Q: What does PBE give for ZrGeO4 (I41/a) (remark: doubtful: it includes the strain energy of another functional's geometry)?
A: The ΔEf is -2.52 eV atom⁻¹.

Task: estimate the PBE result for Al₅Cu₄Ni (#12).
Answer: ΔEf -0.30 eV atom⁻¹

Q: What does LDA give for AlGaNP (Pmn21)?
A: The ΔEf is -0.60 eV atom⁻¹.

Task: estimate the r²SCAN result for Ge₃Mo₈Si₃Ta₂ (#5).
Answer: ΔEf -0.27 eV atom⁻¹

Task: estimate the PBE result for N₂NbTa (#44) (remark: doubtful: it includes the strain energy of another functional's geometry).
Answer: ΔEf -1.35 eV atom⁻¹

Task: estimate the PBE result for palladium diarsenide (PdAs₂) (#15) (remark: doubtful: it includes the strain energy of another functional's geometry).
Answer: ΔEf -0.26 eV atom⁻¹

Experiment gives TaSi2 (P6222) a formation enthalpy of -28.5 kcal/mol (hexagonal, 298 K).
Q: What does PBEsol give for C40 tantalum disilicide (remark: doubtful: it includes the strain energy of another functional's geometry)?
A: The ΔEf is -0.58 eV atom⁻¹.

Task: estimate the MACE-MPA-0 (machine-learned potential) result for BiO₄Se₂Y₃ (#38).
Answer: ΔEf -2.62 eV atom⁻¹

Task: estimate the PET-OMat-S (machine-learned potential) result for an isolated sheet of HfSe₆SnZr (#8) (1 ML) (remark: doubtful: it includes the strain energy of another functional's geometry).
Answer: ΔEf -0.98 eV atom⁻¹

Task: estimate the PBEsol+D3 result for an isolated sheet of SSnTe (#156) (1 ML) (remark: doubtful: it includes the strain energy of another functional's geometry).
Answer: ΔEf -0.13 eV atom⁻¹

Task: estimate the PBEsol result for a sheet of TaMoTe3Se.
Answer: ΔEf -0.38 eV atom⁻¹

Q: What does SevenNet-0 (machine-learned potential) give for MgZnNF (P-6m2)?
A: The ΔEf is -1.23 eV atom⁻¹.

Q: What does AM05 give for InTaO4 (Cmcm) (remark: doubtful: it includes the strain energy of another functional's geometry)?
A: The ΔEf is -2.15 eV atom⁻¹.

Task: estimate the PBE+D3(BJ) result for Al₃Ga₂InS₂Se₄ (#8).
Answer: ΔEf -0.65 eV atom⁻¹

Q: What does PBE give for Bi₂KLiO₆ (#155) (remark: doubtful: it includes the strain energy of another functional's geometry)?
A: The ΔEf is -1.07 eV atom⁻¹.

Q: What does PBEsol give for HfMg₂O₁₀Ti₂Zr (#8)?
A: The ΔEf is -3.23 eV atom⁻¹.